Relaxed structures from a DFT study of WF6 adsorbed on InP(100)-(2×2), ending in P dimers with one H each

They can include metastable forms and reference structures, such as a clean host or a free molecule. Learned potentials proposed many of the starting structures, and made any amorphous part.

A slab (F6H8In32P40W), relaxed in r2SCAN+rVV10 with the first 36 atoms held:
87
Lattice="11.7716 0 0 0 11.7716 0 0 0 35" pbc="T T F"
H 9.888 3.954 5
H 4.827 4.875 5
H 4.002 9.84 5
H 10.713 10.761 5
P 0.841 0.858 5.992
P 7.988 2.084 5.992
P 6.727 6.744 5.992
P 2.102 7.97 5.992
P 9.548 3.659 6.342
P 5.167 5.169 6.342
P 3.662 9.545 6.342
P 11.052 11.055 6.342
In 8.865 0.208 7.516
In 11.735 2.735 7.516
In 6.096 2.969 7.502
In 8.619 5.86 7.502
In 2.979 6.093 7.516
In 5.849 8.621 7.516
In 0.21 8.854 7.502
In 2.733 11.746 7.502
P 4.414 1.472 8.81
P 10.3 7.357 8.81
P 1.472 4.414 8.851
P 7.357 10.3 8.851
P 7.357 4.414 9.139
P 1.472 10.3 9.139
P 10.3 1.472 9.177
P 4.414 7.357 9.177
In 0 0 10.48
In 5.886 0 10.48
In 2.943 2.943 10.48
In 8.829 2.943 10.48
In 0 5.886 10.48
In 5.886 5.886 10.48
In 2.943 8.829 10.48
In 8.829 8.829 10.48
P 1.542 1.419 11.944
P 7.427 7.302 11.948
P 10.348 10.236 11.947
P 4.365 10.369 11.948
P 7.287 1.526 11.965
P 4.471 4.344 11.95
P 10.245 4.483 11.951
P 1.401 7.411 11.96
In 0.002 2.946 13.243
In 2.934 5.865 13.249
In 5.909 8.851 13.246
In 8.818 11.752 13.265
In 2.977 0.029 13.574
In 5.861 2.941 13.604
In 8.835 5.888 13.587
In 11.74 8.824 13.584
P 10.307 1.462 14.634
P 4.427 7.357 14.61
P 1.481 4.386 14.65
P 7.369 10.285 14.683
P 1.461 10.342 15.091
P 4.418 1.471 15.196
P 7.353 4.416 15.159
P 10.267 7.37 15.159
In 0.118 5.745 16.302
In 3.079 8.736 16.266
In 11.697 0.23 16.379
In 8.894 2.676 16.359
In 2.664 2.978 16.395
In 5.819 6.159 16.363
In 8.582 8.891 16.432
In 6.161 11.717 16.388
P 2.113 6.757 17.537
P 11.043 3.631 17.557
P 3.656 5.153 17.556
P 5.176 9.572 17.557
P 9.564 11.041 17.569
P 8.007 0.843 17.916
P 0.828 2.073 17.922
P 6.703 7.982 17.929
F 0.823 8.947 18.298
F 11.214 6.85 18.84
H 10.737 4.015 18.882
H 3.864 4.993 18.947
H 4.768 9.857 18.88
H 9.918 10.725 18.901
W 0.914 7.653 19.737
F 2.597 8.428 19.893
F 1.273 5.843 20.065
F 11.32 8.807 20.27
F 1.097 7.612 21.587

A slab (F6H8In32P40W), relaxed in r2SCAN+rVV10 with the first 36 atoms held:
87
Lattice="11.7716 0 0 0 11.7716 0 0 0 35" pbc="T T F"
H 9.888 3.954 5
H 4.827 4.875 5
H 4.002 9.84 5
H 10.713 10.761 5
P 0.841 0.858 5.992
P 7.988 2.084 5.992
P 6.727 6.744 5.992
P 2.102 7.97 5.992
P 9.548 3.659 6.342
P 5.167 5.169 6.342
P 3.662 9.545 6.342
P 11.052 11.055 6.342
In 8.865 0.208 7.516
In 11.735 2.735 7.516
In 6.096 2.969 7.502
In 8.619 5.86 7.502
In 2.979 6.093 7.516
In 5.849 8.621 7.516
In 0.21 8.854 7.502
In 2.733 11.746 7.502
P 4.414 1.472 8.81
P 10.3 7.357 8.81
P 1.472 4.414 8.851
P 7.357 10.3 8.851
P 7.357 4.414 9.139
P 1.472 10.3 9.139
P 10.3 1.472 9.177
P 4.414 7.357 9.177
In 0 0 10.48
In 5.886 0 10.48
In 2.943 2.943 10.48
In 8.829 2.943 10.48
In 0 5.886 10.48
In 5.886 5.886 10.48
In 2.943 8.829 10.48
In 8.829 8.829 10.48
P 1.539 1.418 11.943
P 4.463 4.35 11.947
P 7.43 7.303 11.948
P 4.363 10.364 11.948
P 7.288 1.526 11.959
P 10.248 4.487 11.951
P 1.401 7.411 11.965
P 10.356 10.227 11.95
In 0.026 2.97 13.243
In 5.893 8.834 13.247
In 8.821 11.751 13.248
In 2.935 5.868 13.265
In 5.858 2.941 13.584
In 8.86 5.913 13.588
In 11.741 8.819 13.605
In 2.947 11.77 13.572
P 10.329 1.461 14.601
P 4.43 7.344 14.636
P 1.481 4.407 14.681
P 7.361 10.285 14.658
P 4.372 1.481 15.138
P 7.346 4.446 15.112
P 1.472 10.295 15.146
P 10.299 7.36 15.21
In 8.974 2.823 16.261
In 3 8.553 16.349
In 5.98 11.638 16.301
In 11.735 0.276 16.353
In 2.713 3.015 16.418
In 0.268 5.82 16.399
In 5.82 6.129 16.393
In 8.557 8.892 16.405
P 7.97 0.845 17.539
P 11.073 3.656 17.558
P 3.684 5.161 17.57
P 5.134 9.526 17.556
P 9.575 11.071 17.556
P 0.851 2.091 17.919
P 2.121 6.728 17.916
P 6.712 7.989 17.93
F 5.845 2.212 18.235
F 7.936 3.541 18.891
H 10.662 3.929 18.881
H 4.03 4.838 18.902
H 4.817 9.904 18.88
H 9.775 10.904 18.947
W 7.086 2.068 19.724
F 6.23 0.423 19.867
F 8.88 1.64 20.07
F 5.908 3.419 20.246
F 7.112 1.889 21.574

A slab (F6H8In32P40W), relaxed in r2SCAN+rVV10 with the first 36 atoms held:
87
Lattice="11.7716 0 0 0 11.7716 0 0 0 35" pbc="T T F"
H 9.888 3.954 5
H 4.827 4.875 5
H 4.002 9.84 5
H 10.713 10.761 5
P 0.841 0.858 5.992
P 7.988 2.084 5.992
P 6.727 6.744 5.992
P 2.102 7.97 5.992
P 9.548 3.659 6.342
P 5.167 5.169 6.342
P 3.662 9.545 6.342
P 11.052 11.055 6.342
In 8.865 0.208 7.516
In 11.735 2.735 7.516
In 6.096 2.969 7.502
In 8.619 5.86 7.502
In 2.979 6.093 7.516
In 5.849 8.621 7.516
In 0.21 8.854 7.502
In 2.733 11.746 7.502
P 4.414 1.472 8.81
P 10.3 7.357 8.81
P 1.472 4.414 8.851
P 7.357 10.3 8.851
P 7.357 4.414 9.139
P 1.472 10.3 9.139
P 10.3 1.472 9.177
P 4.414 7.357 9.177
In 0 0 10.48
In 5.886 0 10.48
In 2.943 2.943 10.48
In 8.829 2.943 10.48
In 0 5.886 10.48
In 5.886 5.886 10.48
In 2.943 8.829 10.48
In 8.829 8.829 10.48
P 7.285 1.526 11.946
P 4.465 4.344 11.949
P 10.253 4.478 11.947
P 1.401 7.413 11.945
P 10.354 10.234 11.949
P 1.542 1.417 11.966
P 7.427 7.304 11.96
P 4.36 10.371 11.951
In 2.917 5.861 13.242
In 8.824 11.768 13.243
In 0.01 2.962 13.267
In 5.895 8.848 13.253
In 2.971 0.005 13.603
In 5.854 2.918 13.581
In 8.859 5.889 13.583
In 11.763 8.828 13.58
P 10.29 1.48 14.636
P 4.393 7.358 14.604
P 1.463 4.424 14.683
P 7.357 10.32 14.654
P 7.37 4.379 15.104
P 4.414 1.471 15.201
P 10.336 7.345 15.152
P 1.471 10.301 15.15
In 5.744 5.991 16.271
In 8.726 8.968 16.312
In 11.712 0.27 16.355
In 8.897 2.701 16.386
In 2.674 3.002 16.395
In 0.243 5.82 16.425
In 2.991 8.55 16.351
In 6.165 11.726 16.393
P 6.715 7.987 17.521
P 5.144 9.557 17.543
P 11.034 3.67 17.568
P 3.65 5.154 17.562
P 9.575 11.077 17.563
P 8.003 0.851 17.928
P 0.823 2.1 17.916
P 2.113 6.734 17.926
F 9.171 7.272 18.629
F 7.282 5.473 18.651
H 10.685 3.987 18.902
H 4.062 4.877 18.885
H 4.947 9.715 18.935
H 9.885 10.699 18.889
W 7.673 6.966 19.788
F 5.819 6.857 19.992
F 7.896 8.807 20
F 8.899 5.695 20.385
F 7.504 7.131 21.632
